Simulation summary

MGGAC run on Cs2NiPdRb2Se4 [Pmm2] finished: theoretical direct gap Eg,dir = 1.442 eV
DFT-r2SCAN run on Cu9Pd2Pt [P4/mmm], -3% uniaxial strain along [100] finished: density of states N(E) averaged over approximately EF ± 0.4 eV = 0.383 states/eV per atom, strain energy per atom = 2.829 meV/atom, applied uniaxial stress (σ > 0 for tension) = -2.093 GPa
BEEF-vdW run on Mg5Pd3 [Cmmm] finished: density of states N(E) averaged over approximately EF ± 0.2 eV = 0.371 states/eV per atom
HSEsol run on bcc Ar (remark: doubtful) finished: hole effective mass mh* harmonically averaged over directions = 3.660 mₑ